Computed values

The band of the bend of OH bonded to Si (the higher in wavenumber of 2 such; one mode per cell) at the reacting site before the step In-O-H* + HfCl4 → In-O-HfCl3* + HCl (earlier: InMe3 binds at O-H and loses Me as CH4, then H2O replaces the grafted group's Me with OH, releasing CH4 (twice)) on low-cristobalite SiO2(101) (single-silanol coverage: 4.9 nm⁻²) (cell area 1.6 nm²) was studied in r²SCAN+rVV10 (remark: such values missed their lab check in r2SCAN+rVV10), where its harmonic wavenumber equals 1045 cm⁻¹.

The F_{O} defect in wurtzite beryllium oxide [P63mc, hexagonal] (Cs geometry, charge q = -1) was studied in HSE06 at r²SCAN's lattice, where its shortest F–Be bond length at the defect equals 1.489 Å.

The Al_{i} defect in AlN (aluminum nitride) (total spin moment of 1 μB in the 0 charge state and 0 μB in the -1 charge state, with a metastable structure in the -1 charge state) was studied in r²SCAN (remark: such values missed their lab check), where its 0 K emission peak width (FWHM) for capture of a VBM hole by the -1 charge state equals 0.52 eV.

A Ga atom (neighbours O at 1.83, 1.86, 1.87 and 1.87 Å; nearest metal Ga at 2.91 Å) in amorphous oxide of Ga and Zn in the atomic ratio 2:1 (quenched sample no. 3, free of defects) was studied in r²SCAN ΔSCF (remark: not checked against measurements; a learned potential made the glass), where its Ga 2p core-level shift (CLS) from the mean Ga binding energy in the pristine film equals 0.14 eV.